First-principles data

Formula  Case  Method  Result
the third intermediate in the aqueous cleavage of the Si-O bond of Si(OH)2F-OSiH3 (a cluster model of SiO2) by water  6 further explicit waters, in pure water, associative path; at this point: adduct  ωB97M-V/SMD//B3LYP-D4  Si-O Wiberg bond order (bond to the leaving group) 0.37; intrinsic atomic orbital charge on the central Si 1.92 e; intrinsic atomic orbital charge on the leaving O -0.86 e
second transition state in the aqueous cleavage of the Si-O bond of Si(OH)3-OH by F⁻  no further explicit waters, etchant at 1 mol/L, associative path; at this point: Si-O breaks and H transfer  ωB97M-V/SMD//B3LYP-D4  Si-O Wiberg bond order (bond to the leaving group) 0.12; intrinsic atomic orbital charge on the central Si 1.98 e; intrinsic atomic orbital charge on the leaving O -1.11 e
first transition state in the aqueous cleavage of the Si-O bond of Si(OH)3-OH by F⁻  2 further explicit waters, etchant at 1 mol/L, associative path; at this point: Si-F forms  ωB97M-V/SMD//B3LYP-D4  Si-O Wiberg bond order (bond to the leaving group) 0.71; intrinsic atomic orbital charge on the central Si 1.90 e; intrinsic atomic orbital charge on the leaving O -0.93 e; Si-F Wiberg bond order (forming bond) 0.25
the fourth transition state in the aqueous cleavage of the Si-O bond of SiF3-OSn(OH)3 (a cluster model of a silicate of Sn) by F⁻  3 further explicit waters, etchant at 1 mol/L, associative path; at this point: H transfer  ωB97M-V/SMD//B3LYP-D4  Si-O Wiberg bond order (bond to the leaving group) 0.47; intrinsic atomic orbital charge on the central Si 1.98 e; intrinsic atomic orbital charge on the leaving O -0.84 e
second transition state in the aqueous cleavage of the Si-O bond of Si(CH3)F2-OSiH3 (a cluster model of a low-k organosilicate) by HF with H3O⁺  3 further explicit waters, etchant at 1 mol/L, its parts already together, associative path; at this point: 2 H transfers  ωB97M-V/SMD//B3LYP-D4  Si-O Wiberg bond order (bond to the leaving group) 0.50; intrinsic atomic orbital charge on the central Si 1.91 e; intrinsic atomic orbital charge on the leaving O -0.97 e
second transition state in the aqueous cleavage of the Si-O bond of Si(OH)3-OH by acid hydrolysis with H3O⁺  4 further explicit waters, etchant at 1 mol/L, associative path; at this point: Si-O breaks and 2 H transfers  ωB97M-V/SMD//B3LYP-D4  Si-O Wiberg bond order (bond to the leaving group) 0.35; intrinsic atomic orbital charge on the central Si 1.90 e; intrinsic atomic orbital charge on the leaving O -0.71 e
TS1 (Si(OH)3-OSi(OH)3 + H3PO4, Si–O cleavage, SiO2 cluster model, aq.)  6 further explicit waters, etchant at 1 mol/L, associative path; at this point: Si-O forms  ωB97M-V/SMD//B3LYP-D4  Si-O Wiberg bond order (bond to the leaving group) 0.71; intrinsic atomic orbital charge on the central Si 1.91 e; intrinsic atomic orbital charge on the leaving O -1.01 e; Si-O Wiberg bond order (forming bond) 0.21
third TS of the aqueous Si(OH)3-OSi(OH)2F + H3PO4 reaction (Si-O bond-breaking pathway, cluster model of SiO2)  3 further explicit waters, etchant at 1 mol/L, associative path; at this point: Si-O breaks and H transfer  ωB97M-V/SMD//B3LYP-D4  Si-O Wiberg bond order (bond to the leaving group) 0.41; intrinsic atomic orbital charge on the central Si 1.89 e; intrinsic atomic orbital charge on the leaving O -0.95 e
first intermediate in the aqueous cleavage of the Si-O bond of Si(OH)3-OAl(OH)2(H2O) (a cluster model of a silicate of Al) by water (helped by H3PO4)  3 further explicit waters, etchant at 1 mol/L, associative path; at this point: adduct  ωB97M-V/SMD//B3LYP-D4  Si-O Wiberg bond order (bond to the leaving group) 0.55; intrinsic atomic orbital charge on the leaving O -0.86 e
third transition state in the aqueous cleavage of the Si-O bond of Si(CH3)2(OH)-OSiH3 (a cluster model of a low-k organosilicate) by HF with HCl  3 further explicit waters, etchant at 1 mol/L, its parts already together, associative path; at this point: Si-O breaks and H transfer  ωB97M-V/SMD//B3LYP-D4  Si-O Wiberg bond order (bond to the leaving group) 0.20; intrinsic atomic orbital charge on the central Si 1.74 e; intrinsic atomic orbital charge on the leaving O -0.87 e
first transition state in the aqueous cleavage of the Si-O bond of Si(OSiH3)2(OH)-OH (a cluster model of SiO2) by OH⁻  3 further explicit waters, etchant at 1 mol/L, associative path; at this point: Si-O forms and H transfer  ωB97M-V/SMD//B3LYP-D4  Si-O Wiberg bond order (bond to the leaving group) 0.73; intrinsic atomic orbital charge on the central Si 1.88 e; intrinsic atomic orbital charge on the leaving O -0.90 e; Si-O Wiberg bond order (forming bond) 0.21
TS2 (SiF3-OSi(OH)3 + H3PO4, Si–O cleavage, SiO2 cluster model, aq.)  4 further explicit waters, etchant at 1 mol/L, associative path; at this point: Si-O forms  ωB97M-V/SMD//B3LYP-D4  Si-O Wiberg bond order (bond to the leaving group) 0.63; intrinsic atomic orbital charge on the central Si 2.00 e; intrinsic atomic orbital charge on the leaving O -1.01 e; Si-O Wiberg bond order (forming bond) 0.06